Computed values

Formula & System & Theory & Share of κ$_{lat}$ due to interband phonon tunnelling at room temperature (r2SCAN, Boltzmann equation, mass substitution on one element) [%] & Four-phonon contribution to the total scattering rate of heat-carrying phonons at room temperature with one element's mass modified (BTE, r2SCAN) [%] & Λ$_{50}$ at room temperature (phonon BTE, r2SCAN, mass of one element changed) [nm] & Lattice thermal conductivity along the a axis at room temperature from the Boltzmann transport equation in r2SCAN with the atomic mass of one element changed [W/m-K] & b-direction κ$_{ph}$ at room temperature from the Peierls–Boltzmann equation at the r²SCAN level, with one element assigned a different atomic mass [W/m-K] & r²SCAN Boltzmann transport lattice thermal conductivity κ$_{lat}$ along c at room temperature with an artificial mass for one element [W/m-K] \\
\hline
chalcopyrite cadmium silicon arsenide & temperature: 300, mass of: Cd, mass: 24.3 & Boltzmann equation in r2SCAN, with Cd's mass set to 24.3 & 0.68 & 15.0 & 197.7 & 17.39 & 17.39 & 15.18 \\